Computed values

Compound  System  Functional  Remark  Activation barrier (from the adsorbed state) [eV]  Transition-state energy (relative to the separated reactants) [eV]  Reverse barrier [eV]  Overall barrier (largest rise from any state to a later one) [eV]
clean Si(001)-2×1, strained by +3.0% in its plane  reaction Si2H6(g) → Si2H5* + H* (dissociative adsorption) at the two atoms of one dimer (bare Si and bare Si), 2.51 nm² cell  r²SCAN+rVV10  this method missed its lab check on barriers  0.13  -0.49  2.09  0.13
α-cristobalite SiO₂(101) surface with a single-silanol density of 4.9 nm⁻²  reaction O-AlMe(OiPr)* + O3 → O-Al(OiPr)(OOOMe)* (oxidant's insertion; following O-H* + AlMe2(OiPr) → O-AlMe(OiPr)* + CH4; the grafted Al is bonded to one O and one OH of the surface), 1.63 nm² surface cell  RPBE//r²SCAN+rVV10  not checked against measurements; a barrierless path may exist; a lower path may exist; one determinant describes ozone poorly  0.04  0.26  2.76  0.26